Simulation summary

Task: estimate the DFT-PBEsol result for Sc2Hf4AsP (C2/m) (2 + 2 superlattice).
Answer: density of electronic states g(E) within roughly 0.4 eV on either side of the Fermi level 0.801 states/eV per atom

Task: estimate the DFT-PBEsol result for Rh3Ni (Pm-3m) (remark: doubtful).
Answer: density of electronic states g(E) within roughly 0.4 eV on either side of the Fermi level 1.485 states/eV per atom and largest local spin magnetic moment μ_spin 0.784 Bohr magnetons

Task: estimate the MS1 result for YGa2Sb (P4/mmm).
Answer: density of electronic states g(E) within roughly 0.4 eV on either side of the Fermi level 0.357 states/eV per atom

Task: estimate the HSEsol result for BaCa2Zn2CdIn (R-3m) (2 + 2 superlattice).
Answer: density of electronic states g(E) within roughly 0.4 eV on either side of the Fermi level 0.519 states/eV per atom

Task: estimate the DFT-PBEsol result for AgAuCu2Co2Sn2 (Pmmm) (m/n superlattice, m = 2, n = 2).
Answer: density of electronic states g(E) within roughly 0.4 eV on either side of the Fermi level 0.658 states/eV per atom, electron spin polarization in an energy window around EF -10.63 % and largest local spin magnetic moment μ_spin 0.308 Bohr magnetons

Q: What does DFT (LDA) give for ZrMoMgC (P63mc)?
A: The density of electronic states g(E) within roughly 0.4 eV on either side of the Fermi level is 0.726 states/eV per atom.

Q: What does DFT-r2SCAN give for B2 MgLi?
A: The density of electronic states g(E) within roughly 0.4 eV on either side of the Fermi level is 0.384 states/eV per atom.

Task: estimate the DFT-PBEsol result for Ti2CrCo (P4/mmm).
Answer: density of electronic states g(E) within roughly 0.4 eV on either side of the Fermi level 0.970 states/eV per atom